Calculations on Ir1 O3 Ru1 [Pm-3m, #221] with DFT-r2SCAN (remark: doubtful) yield a k (193 nm) of 1.597.